DFT results

With r2SCAN+rVV10, we obtain for a single P adatom on bare CoSi2(111), ending in a Si-Co-Si trilayer (remark: this method missed its lab check on barriers) a hopping diffusion barrier E$_{hop}$ along the lowest-barrier direction of 0.335 eV.